First-principles data

We ran LDA on Co3Ni (space group Pm-3m) and found that its density of states within about 0.2 eV of the Fermi level is 1.058 states/eV per atom, its mean Fermi velocity is 2.962 10⁵ m/s, its spin polarisation near the Fermi level is -71.21 % and its largest spin moment on one atom is 1.665 μB.
We ran GGA-PBE on Co2P (space group Fm-3m) (+2.25% biaxial strain in the (001) plane, other dimensions held) (remark: doubtful) and found that its density of states within about 0.2 eV of the Fermi level is 0.552 states/eV per atom.
We ran GGA-PBEsol on As4Mo3Nb (space group Pm) (+0.5% biaxial strain in the (001) plane) and found that its density of states within about 0.2 eV of the Fermi level is 0.580 states/eV per atom, its energy relative to the unstrained cell is 0.484 meV/atom and its mean in-plane stress, positive in tension is 1.018 GPa.
We ran LDA on CoNi3GeSi3 (space group Pm) (at 1.5 GPa) and found that its density of states within about 0.2 eV of the Fermi level is 0.278 states/eV per atom.
When TaAlAs (space group C2) (on the lattice of TaGaAs) is calculated with GGA-PBE, the density of states within about 0.2 eV of the Fermi level is 0.469 states/eV per atom.
We ran r²SCAN+rVV10 on W4BO (space group I-4m2) and found that its density of states within about 0.2 eV of the Fermi level is 0.409 states/eV per atom.
When rutile-type O2W is calculated with PW91, the density of states within about 0.2 eV of the Fermi level is 0.267 states/eV per atom.
When C2GeSi3 (space group Imm2) is calculated with GGA-PBE, the density of states within about 0.2 eV of the Fermi level is 0.132 states/eV per atom.
When As2CaV2 (space group P-3m1) (-0.75% biaxial strain in the (0001) plane) is calculated with rSCAN, the density of states within about 0.2 eV of the Fermi level is 0.423 states/eV per atom.
When B4NPSb2 (space group R3m) is calculated with GGA-PBE, the density of states within about 0.2 eV of the Fermi level is 0.106 states/eV per atom.
We ran r²SCAN on CdCu2HgS4 (space group P3m1) and found that its density of states within about 0.2 eV of the Fermi level is 0.535 states/eV per atom.
When AsBrSn2 (space group Amm2) (+1.5% uniaxial strain along [100]) is calculated with LDA (remark: doubtful), the density of states within about 0.2 eV of the Fermi level is 0.114 states/eV per atom.
We ran r²SCAN on Nb4Ru5Ti (space group P4/mmm) and found that its density of states within about 0.2 eV of the Fermi level is 0.987 states/eV per atom.
We ran r²SCAN on TiW (space group Imma) (on the lattice of WMo) and found that its density of states within about 0.2 eV of the Fermi level is 1.083 states/eV per atom and its mean Fermi velocity is 3.612 10⁵ m/s.
We ran rSCAN on Ni2Au2In3Sn3 (space group P3m1) and found that its density of states within about 0.2 eV of the Fermi level is 0.305 states/eV per atom.
We ran GGA-PBEsol on Co2Ni3Pd2Pt (space group Pmm2) and found that its density of states within about 0.2 eV of the Fermi level is 1.442 states/eV per atom, its spin polarisation near the Fermi level is -73.73 % and its largest spin moment on one atom is 1.870 μB.